Zr2RhP (Amm2, no. 38) by GGA-PBEsol (remark: without LO-TO splitting) -> highest phonon wavenumber at q = 0 (without LO–TO splitting) 338 cm⁻¹